According to r²SCANh, K2CuV2O8 (space group No. 4) has a theoretical direct band gap of 2.48 eV, a crystallographic density Dx of 3.07 g cm⁻³ and an energy relative to competing phases of 144 meV per atom.

According to HSE06+D3, Mg3Sc2Al8Te8S10 (space group No. 164) has a volume of 24.4 A^3/atom.

At the r²SCAN+rVV10 level, ordered InSb0.5As0.5 (space group No. 33) shows a net magnetic moment μ of 0.00 Bohr magnetons per atom.

At the DFT-PBEsol level, VNi2Be(11-22) (space group No. 194) (spin-unpolarized) shows a surface energy of 2.70 J/m².

According to DFT-HSE06, Zn2InTaN4 (space group No. 121) has a theoretical E_gap of 2.92 eV.

At the DFT-r2SCAN level, Sc2HfO5(100) (space group No. 15) shows a surface energy of 1.40 J/m².

At the DFT-r2SCAN level, type-II clathrate Si (space group Fd-3m) shows a shear modulus G of 50 GPa and a Young modulus of 125 GPa. In the lab, Si (diamond cubic, Fd-3m) shows a shear modulus of 63.7 GPa (300 K, square root of c44(c11-c12)/2 from single-crystal constants). In the lab, Si (phase not stated) shows a Young's modulus of 160 GPa (polycrystal, microscale structure).

According to RPBE, Rh8CdZn7Sb8 (space group No. 225) has a ΔE_ads(CO) at the RPBE level of -1.41 eV.

At the DFT-r2SCAN level, AlB12C6N10 (space group No. 38) shows an energy relative to competing phases of 90 meV per atom, a cohesion energy of 6.81 eV per atom and a total density of states (TDOS) at EF of 0.00 per eV per atom.

At the DFT-r2SCAN level, MgZnZrSiN4 (space group No. 7) shows a net magnetic moment μ of 0.00 Bohr magnetons per atom.

At the DFT-r2SCAN level, Fe2Rh3Zn(0001) (space group No. 164) shows a surface energy of 2.42 J/m².

At the G0W0 from r²SCAN (with r²SCAN's spin-orbit coupling added) level, ZnGa3ON3 (space group P1) shows a theoretical direct bandgap Eg,dir (G0W0 with SOC) of 2.92 eV and a theoretical difference between the direct and fundamental band gaps (G0W0+SOC) of 0.00 eV.

According to DFT-r2SCAN, a H_i center in Os2B3 (space group No. 187) has an Eb of one added H atom of -1.51 eV, a ΔV on adding one H atom of 3.4 Å^3 and a difference in total cell magnetic moment (with minus without one interstitial H atom) of 0.00 μB.

At the r²SCAN+rVV10 level, Y3AgSiSe7 (space group No. 173) shows a smallest vertical gap to the next band up among states near the conduction band edge of 0.40 eV, a lightest principal electron mass of 0.72 m₀, a largest principal value of the conduction-band effective mass tensor of 1.06 m₀, an energy separation between the CBM and the opposite-spin conduction band edge of 0.00 eV, an interband spacing to the next-higher band at the electron band edge of 0.67 eV and a minimum VB1–VB2 splitting over states near the VBM of 0.00 eV.

At the DFT-HSE06 level, Ba5MgSc2Mo2O15 (space group No. 194) shows a net magnetic moment μ of 0.00 Bohr magnetons per atom.

At the a learned potential (on structures that it relaxed and DFT didn't) level, Ni3V2O8 (space group No. 212) (ion: Cu, by: interstitial, directions: 1) shows a MLFF-predicted migration energy Em of Cu_i along the easiest route of 2.67 eV.

According to r²SCAN+rVV10, Sr4Sc2O6Te (space group I4/mmm) has a shear modulus G of 52 GPa and a Young modulus of 131 GPa.

At the r²SCAN+rVV10 level, Pd3AuNb2Te12 (space group C2/m) shows a net magnetic moment μ of 0.00 Bohr magnetons per atom.

According to DFT-r2SCAN, TiV2Mn2 (space group No. 139) has a net magnetic moment μ of 0.00 Bohr magnetons per atom.

At the the study of a defect (r²SCAN, against HSE06's band edges) level, a F_N center in ordered Ga0.75Al0.25N (space group No. 31) shows a ΔHf of the defect at EF = E_VBM + Eg/2 in its most favorable growth limit of 1.96 eV.

At the DD-RSH-CAM with spin-orbit coupling level, SrY2Ga2O7 (space group No. 139) shows a theoretical DD-RSH-CAM minimum direct gap minus fundamental gap of 0.13 eV.

At the DFT-r2SCAN level, Sr3GaTe4 (space group R-3m) shows a volume of 37.6 A^3/atom.

At the BEEF-vdW level, tetragonal WSi2 (space group I4/mmm) (compare: mixture) shows a BEEF-vdW formation energy of -0.316 eV per atom, a BEEF-vdW ensemble spread in E_form of 0.271 eV per atom, an ensemble error estimate for the energy with respect to the mixture of competing phases of 88 meV per atom and a fraction of the ensemble in which it is lower in energy than the mixture of competing phases of 88 %. Measurements on it find a formation enthalpy of -22.168 kcal/mol (298 K).

According to DFT-r2SCAN, Sr2CaAl2N4 (space group No. 15) has a formation energy from the elements of -1.24 eV per atom.

According to DFT-r2SCAN, CeUSb2 (space group No. 123) has a formation energy from the elements of -1.01 eV per atom.

According to BEEF-vdW, on RPBE's structures, the (001) surface of Hf2Os3Ga2 (space group I4/mmm) (slab: large) has a BEEF-vdW-computed energy of adsorption for CO of -0.69 eV.

At the DFT-r2SCAN level, Cu2BeSiTe4 (space group No. 82) shows a volume of 25.0 A^3/atom.

According to DD-RSH-CAM with spin-orbit coupling, Sc2TeSe2 (space group No. 166) has a theoretical DD-RSH-CAM minimum direct gap minus fundamental gap of 0.92 eV.

According to the RPA on two polymorphs (on r²SCAN's orbitals), RuPt (space group No. 166) has a random-phase approximation (RPA) energy referenced to the alternative crystal structure of 8 meV per atom.

At the DFT-r2SCAN level, Y2Ge5 (space group No. 59) (remark: with most of the surface rearranged) shows an elongation ratio of the Wulff shape of 1.25, an equilibrium crystal shape (ECS) flatness of 1.06, a proportion of the equilibrium particle surface occupied by the dominant facet type of 37 %, a weighted surface energy of the Wulff shape of 0.91 J/m², a ΔEf (5 nm particle) of -0.399 eV per atom and a sphericity of the equilibrium crystal shape of 0.94.

According to r²SCAN+rVV10, LaAcN2(010) (space group No. 31) has a semilocal IP of 2.29 eV and an EA (semi-local DFT) of 1.40 eV.

At the DFT-PBEsol level, CuZr4Sn3Te4 (space group No. 111) shows a net magnetic moment μ of 0.00 Bohr magnetons per atom.